amorphous 43.1HfO2-19.8Ta2O5-37.1SiO2 (mol%); r2SCAN+rVV10 (remark: a learned potential made the glass; this method failed its lab check; its conductivities tend to be low); thermal conductivity at 100 K from Allen-Feldman theory 0.330 W/(m K); thermal conductivity at 150 K from Allen-Feldman theory 0.438 W/(m K); thermal conductivity at 200 K from Allen-Feldman theory 0.516 W/(m K); thermal conductivity at 250 K from Allen-Feldman theory 0.574 W/(m K); thermal conductivity at 400 K from Allen-Feldman theory 0.679 W/(m K); thermal conductivity at 500 K from Allen-Feldman theory 0.716 W/(m K)
a-Ge17Se83; r2SCAN+rVV10 (remark: a learned potential made the glass; this method failed its lab check; its conductivities tend to be low); thermal conductivity at 100 K from Allen-Feldman theory 0.113 W/(m K); thermal conductivity at 150 K from Allen-Feldman theory 0.120 W/(m K); thermal conductivity at 200 K from Allen-Feldman theory 0.123 W/(m K); thermal conductivity at 250 K from Allen-Feldman theory 0.124 W/(m K); thermal conductivity at 400 K from Allen-Feldman theory 0.126 W/(m K); thermal conductivity at 500 K from Allen-Feldman theory 0.126 W/(m K)
amorphous 55Y2O3-45SiO2 (mol%); r2SCAN+rVV10 (remark: a learned potential made the glass; this method failed its lab check; its conductivities tend to be low); thermal conductivity at 100 K from Allen-Feldman theory 0.445 W/(m K); thermal conductivity at 150 K from Allen-Feldman theory 0.598 W/(m K); thermal conductivity at 200 K from Allen-Feldman theory 0.700 W/(m K); thermal conductivity at 250 K from Allen-Feldman theory 0.768 W/(m K); thermal conductivity at 400 K from Allen-Feldman theory 0.874 W/(m K); thermal conductivity at 500 K from Allen-Feldman theory 0.907 W/(m K)
amorphous 50.8Nb2O5-38.7SiO2-10.5La2O3 (mol%); r2SCAN+rVV10 (remark: a learned potential made the glass; this method failed its lab check; its conductivities tend to be low); thermal conductivity at 100 K from Allen-Feldman theory 0.343 W/(m K); thermal conductivity at 150 K from Allen-Feldman theory 0.462 W/(m K); thermal conductivity at 200 K from Allen-Feldman theory 0.548 W/(m K); thermal conductivity at 250 K from Allen-Feldman theory 0.611 W/(m K); thermal conductivity at 400 K from Allen-Feldman theory 0.722 W/(m K); thermal conductivity at 500 K from Allen-Feldman theory 0.760 W/(m K)
amorphous 53.8ZrO2-38.7TiO2-7.5Bi2O3 (mol%); r2SCAN+rVV10 (remark: a learned potential made the glass; this method failed its lab check; its conductivities tend to be low); thermal conductivity at 100 K from Allen-Feldman theory 0.430 W/(m K); thermal conductivity at 150 K from Allen-Feldman theory 0.628 W/(m K); thermal conductivity at 200 K from Allen-Feldman theory 0.774 W/(m K); thermal conductivity at 250 K from Allen-Feldman theory 0.877 W/(m K); thermal conductivity at 400 K from Allen-Feldman theory 1.04 W/(m K); thermal conductivity at 500 K from Allen-Feldman theory 1.09 W/(m K)
amorphous 14.8Ga2O3-14.2La2O3-71TeO2 (mol%); r2SCAN+rVV10 (remark: a learned potential made the glass; this method failed its lab check; its conductivities tend to be low); thermal conductivity at 100 K from Allen-Feldman theory 0.311 W/(m K); thermal conductivity at 150 K from Allen-Feldman theory 0.392 W/(m K); thermal conductivity at 200 K from Allen-Feldman theory 0.447 W/(m K); thermal conductivity at 250 K from Allen-Feldman theory 0.486 W/(m K); thermal conductivity at 400 K from Allen-Feldman theory 0.549 W/(m K); thermal conductivity at 500 K from Allen-Feldman theory 0.568 W/(m K)
amorphous Sn44Zn30Si14In12 oxide; r2SCAN+rVV10 (remark: a learned potential made the glass; this method failed its lab check; its conductivities tend to be low); thermal conductivity at 600 K from Allen-Feldman theory 0.831 W/(m K)
a-Ge30Sb16Te48Se6; r2SCAN+rVV10 (remark: a learned potential made the glass; this method failed its lab check; its conductivities tend to be low); thermal conductivity at 100 K from Allen-Feldman theory 0.145 W/(m K); thermal conductivity at 150 K from Allen-Feldman theory 0.152 W/(m K); thermal conductivity at 200 K from Allen-Feldman theory 0.154 W/(m K); thermal conductivity at 250 K from Allen-Feldman theory 0.155 W/(m K); thermal conductivity at 400 K from Allen-Feldman theory 0.157 W/(m K); thermal conductivity at 500 K from Allen-Feldman theory 0.157 W/(m K)